1. Rh [Fm-3m], in compression along [111], other stresses relaxed: r2SCAN (remark: run without spin, though a magnetic state lies lower at the highest stress) transverse strain (perpendicular to the load and to [1-10], at 0.8% compressive strain) 0.2 %, transverse strain (perpendicular to the load and to [1-10], at 2% compressive strain) 0.5 %, transverse strain (perpendicular to the load and to [1-10], at 4% compressive strain) 1.0 %, transverse strain (perpendicular to the load and to [1-10], at 6% compressive strain) 1.6 %, transverse strain (perpendicular to the load and to [1-10], at 8% compressive strain) 2.4 %, transverse strain (perpendicular to the load and to [1-10], at 10% compressive strain) 3.4 %
2. polar orthorhombic (Pca2_1) ZrO2, La on 3.12% of cation sites, Y on 3.12% of cation sites, compensating O vacancies on 1.56% of O sites, stress-free, one quasi-random Zr30LaYO63 cell: r2SCAN (remark: not checked against measurements) lattice constant a 5.303 Å, lattice constant b 5.089 Å, lattice constant c 5.131 Å
3. Si(nPr)Cl3 adsorbed on bare Mo(110), coverage 0.89 per nm², intact: vdW-DF2 (remark: the same calculation in r2SCAN+rVV10 missed its lab check; at best metastable, as a reacted form is lower in r2SCAN+rVV10) adsorption energy (negative if bound) -0.57 eV
4. w-GaN:Sc with Sc at 50% of cation sites, filling adjacent (0001) cation layers successively, stress-free, Ga24Sc24N48 cell: r2SCAN+rVV10 effective coordination number of Sc 4.0, mean bond length of Sc 2.059 Å, effective coordination number of Ga 4.0, mean bond length of Ga 1.990 Å, effective coordination number of N 4.0, mean bond length of N 2.023 Å
5. supported Ru_6 cluster on bare RuO2(110), lowest form found, unreacted with the surface: r2SCAN+rVV10 (remark: this method missed its lab check; rests on an intact structure that is metastable against reacting with the surface; the slab's magnetism may be an artefact) energy to split into adsorbed clusters of 4 and 2 atoms 2.03 eV, energy to split into adsorbed clusters of 3 and 3 atoms 2.66 eV
6. a-InGaZnO4 obtained at a quenching rate of 3 K ps⁻¹, O atom (bonded to 3 In and 1 Ga at 1.88 to 2.31 Å), defect-free, quenched sample 2: LAK on r2SCAN geometries (remark: such values missed their lab check; a learned potential made the glass) quadrupole coupling C_Q of ¹⁷O -2.78 MHz
7. cubic C [Fd-3m, cubic], interstitial Mo (Mo_i): r2SCAN with HSE06 band edges (remark: a lower state may be missing; not converged with the cell's size; less sure for a partly filled d or f shell; the host's gap may be too narrow) transition level above valence band (+1/0) 0.94 eV, transition level below conduction band (+1/0) 4.36 eV, transition level above valence band (0/-1) 4.96 eV, transition level below conduction band (0/-1) 0.33 eV
8. Si(100)-(2×1) with the dangling bond of every dimer atom saturated by one H, C atom (in C2HF3O2; bonded to 3 F and C) of reacted CF3COOH (inserted into a surface Si-Si bond), coverage 0.85 per nm²: r2SCAN+rVV10 (remark: other products may be lower) shortest bond length C-F 1.34 Å, longest bond length C-F 1.35 Å, bond length C-C 1.54 Å, height above the adsorbate-free surface's top heavy atom 2.8 Å
9. V_O in amorphous In-Ga-Zn-O (In:Ga:Zn = 3:2:1 at. ratio), 174-atom sample no. 1: HSE06 (relaxed in HSE06) + transition-state theory with r2SCAN prefactors (remark: a learned potential made the glass; not checked against measurements) activation energy of the defect's diffusivity (charge +2, 100 to 400 °C) 1.50 eV, log10 of the diffusivity's Arrhenius prefactor in cm²/s (charge +2, 100 to 400 °C) -0.2
10. 4H-SiC, Co dopant on a Si site (Co_Si), 4H polytype, hexagonal (h) Si site, charge -2, 3 unpaired electrons: r2SCAN on-site force constant of Co (softest direction) 14.7 eV/Å², on-site force constant of Co (intermediate direction) 14.8 eV/Å², on-site force constant of Co (stiffest direction) 14.8 eV/Å²
11. an O vacancy near the interface of amorphous HfO2 on amorphous InGaZn4O7, 5.4 Å into the amorphous HfO2 from interface 1: HISS (remark: one site in one model; one charge is only metastable; the glass itself may hold the carrier; the same calculation in HSE06 missed its lab check) transition level above valence band of amorphous InGaZn4O7 (+1/0) 4.08 eV
12. hexagonal TiB2 [P6/mmm, hexagonal], diffusion of interstitial H, at the highest saddle for diffusion within the (001) plane, H next to 2 B and 2 Ti: r2SCAN vibrational energy ħω of H in the fixed host (lower of two modes across the path) 195 meV, vibrational energy ħω of H in the fixed host (higher of two modes across the path) 259 meV
13. wurtzite GaN [P63mc, hexagonal], Cr dopant on a Ga site (Cr_Ga), charge 0, spin 3/2, about C1 symmetry, nucleus: Ga with 4 N at 1.94 to 1.96 Å, 3.21 Å from the atom with the most spin: HSE06 (remark: the isotropic part lacks core polarization) isotropic ⁶⁹Ga hyperfine coupling a 17.3 MHz, axial ⁶⁹Ga hyperfine coupling b (A∥ = a + 2b) 1.04 MHz
14. α-Al2O3, Al monovacancy complexed with a Ga dopant on an Al site (V_Al–Ga_Al), charge -3: r2SCAN (remark: such values missed their lab check) initial-state O 1s binding-energy shift from the perfect crystal (one atom 2.7 Å from the defect's centre) -1.13 eV, initial-state O 1s binding-energy shift from the perfect crystal (one atom 3.0 Å from the defect's centre) -1.91 eV, initial-state O 1s binding-energy shift from the perfect crystal (one atom 3.2 Å from the defect's centre) -2.16 eV, initial-state O 1s binding-energy shift from the perfect crystal (one atom 3.5 Å from the defect's centre) -2.21 eV, initial-state O 1s binding-energy shift from the perfect crystal (one atom 3.8 Å from the defect's centre) -0.67 eV, initial-state O 1s binding-energy shift from the perfect crystal (one atom 4.1 Å from the defect's centre) -2.16 eV
15. amorphous Si3N4 with 4.3 NH2 and 4.3 NH per nm², carrying the product of Mo(C6H6)2 → Mo(C6H6)* + C6H6, reaction Mo(C6H6)* + H2 → MoH(C6H6·H)*, 1.16 nm² cell, gas at 10 Pa: transition-state theory on r2SCAN+rVV10 (remark: not checked against measurements; a lower path may exist; includes a rearrangement of the surface; its edge-sharing tetrahedra may be unusually reactive; one patch of a glass that a learned potential made; the adsorbed molecule has a nearly broken bond; the precursor's own reaction is doubtful; the slab has a lower form; with estimated vibrations) Arrhenius activation energy of the reaction from the adsorbed state (250 °C) 0.89 eV, log10 of the prefactor of the reaction from the adsorbed state in s⁻¹ (250 °C) 12.7, log10 of the rate constant of the reaction from the adsorbed state in s⁻¹ (250 °C) 4.1, log10 of the forward rate per site in s⁻¹, ignoring the reverse reaction (250 °C) -5.1
16. intermediate of the gas-phase ligand exchange Rh(CH2CHCHCH2)Cp + AlCl3 → Rh(CH2CHCHCH2)Cl + AlCpCl2, singlet, with both the old and the new bonds: r2SCAN-D4//ωB97X-D3(BJ) (remark: not checked against measurements) enthalpy at 298 K relative to the separated reactants -32.2 kJ/mol
17. amorphous In-Ga-Zn-O (In:Ga:Zn = 1:3:2), O atom (neighbours Ga at 1.82 Å (which has 4 O), Ga at 1.84 Å (4 O), Zn at 2.25 Å (5 O), Zn at 2.41 Å (5 O)), defect-free, quenched sample 2, 1 eV broadening, energy scale calibrated to ZnO's measured peak: r2SCAN with a full core hole (remark: not checked against measurements; a learned potential made the glass) peak cross-section of the O K-edge absorption (1st of 3 peaks) 1.48 Mb, peak cross-section of the O K-edge absorption (2nd of 3 peaks) 0.92 Mb, peak cross-section of the O K-edge absorption (3rd of 3 peaks) 0.46 Mb
18. monoclinic ZrO2 [P21/c], Zn on Zr's site: r2SCAN with HSE06 band edges (remark: the host's gap may be too narrow; the carriers probably lie mostly on the host's atoms) transition level above valence band (0/-2) 1.27 eV, transition level below conduction band (0/-2) 3.94 eV
19. thermal AB-cycle ALD of CoSi (A = CoCl2, B = SiH3CH3) on Co/Si-terminated CoSi(100), doses: 10 Pa for 2 s then 100 Pa for 10 s, with 5 s purges: a mean-field microkinetic model on RPBE//rev-vdW-DF2 (worse than guessing on published processes) (remark: this model missed its lab check; growth from the precursor alone may be false; some by-products' volatility is assumed; saturation is unsure, as dense layers rebuild the surface; self-limited growth, off the film's composition, with solid C favoured; the amount may depend on the film's assumed reach) net Co growth per cycle (200 °C) 11 atoms/nm², net Si growth per cycle (200 °C) 22 atoms/nm², net Co growth per cycle (300 °C) 22 atoms/nm², net Si growth per cycle (300 °C) 45 atoms/nm², net Co growth per cycle (400 °C) 24 atoms/nm², net Si growth per cycle (400 °C) 48 atoms/nm²
20. TiN(100) (clean surface), bis(ethylcyclopentadienyl)ruthenium adsorbed on a full inhibitor layer of CF3COOH (bound by CF3COOH → C2O2F3* + ½ H2; 5.6 per nm²), less one molecule per cell,, 1.78 nm² cell: optB88-vdW//r2SCAN+rVV10 (remark: not checked against measurements) molecular adsorption energy (negative if bound) -0.89 eV
21. hydrolysis of the Si–C bond in SiF3-CH2SiH3 (a cluster model of SiC or SiCO) by water in aqueous solution, 3 further explicit waters, in pure water, associative path: LC-ωPBE-D3(BJ)/SMD//B3LYP-D4 (remark: this method missed its lab check; the change with temperature is unreliable) log10 of the Eyring rate per bond in s⁻¹ (80 °C, in pure water) -10.4, log10 of the Eyring rate per bond in s⁻¹ (160 °C, in pure water) -7.7
22. Hf(NMe2)4 adsorbed on aminated monoclinic HfO2(001), with 3.8 bridging NH2 and 3.8 bridging OH per nm², coverage 0.95 per nm², reacted: HfC8H25N4 (with H from the surface, on N and O): HSE06-D3//r2SCAN+rVV10 (remark: not checked against measurements; the surface is metastable, as it has a lower form; other products may be lower) reactive adsorption energy from the gas (negative if exothermic) -2.11 eV
23. one H2 molecule on free-standing pristine monolayer InSe, in its physisorption well: HSE06-D3(BJ) on r2SCAN+rVV10 geometries computed gap between the filled and empty levels at Γ (in a periodic sheet of 64 atoms) 2.51 eV
24. amorphous HfF4, ligand transfer F* + AlCl(CH3)2 → Cl* + AlF(CH3)2, which hands Cl to a top Hf atom (originally bonded to 6 F), 1.39 nm² cell: HSE06-D3(BJ)//r2SCAN+rVV10 (remark: r2SCAN+rVV10 missed its lab check on barriers; a barrierless path may exist; a ligand has nearly transferred in the adsorbed state; a lower path may exist; much of the barrier may be the way back from a partly reacted state; one site of one small amorphous model) activation barrier (from the adsorbed state) 0.99 eV, overall barrier (largest rise from any state to a later one, desorption included) 1.76 eV